Simulation summary

[PBE+D3(BJ)] CuAlAsBr in I212121, No. 24: computed min. direct gap = 1.141 eV
[SCAN] ordered Ge0.5Si0.5O2 in P321, No. 150, pressurized to 9 GPa: V/N = 14 Å³ per atom
[r²SCAN] InCuO in P4322, at 1.5 GPa: volumetric strain = -2.562 %
[GGA-PBEsol] ordered Cd0.5Hg0.5Se0.5Te0.5 in R3m, No. 160: V/N = 31 Å³ per atom
[GGA-PBE] InCu7O4 in P2/m, No. 10, uniaxial strain ε = +1.5% along [001] (remark: doubtful: the gap is so narrow that the bands may be inverted): orientationally averaged effective hole mass (harmonic average) = 0.954 m0
[GGA-PBE] Fe4SnSi3 in R3, +1% uniaxial strain along [0001]: electronic density of states near the Fermi level (within about 0.2 eV) = 0.832 states/eV per atom, spin polarisation in the vicinity of the Fermi level = -74.52 %, maximum atom-resolved spin moment = 1.531 μB, energy relative to the unstrained structure = 0.853 meV/atom, uniaxial stress (tension positive) = 2.337 GPa
[GGA-PBE] FeAg in P4/mmm, No. 123 (remark: without LO-TO splitting): highest Γ-point phonon frequency = 212 cm⁻¹
[r2SCAN+rVV10] TiAl in P4/nmm: computed band gap = 0.0 eV; vs measured: TiAl (phase not stated): band gap 0 eV (metallic, no gap)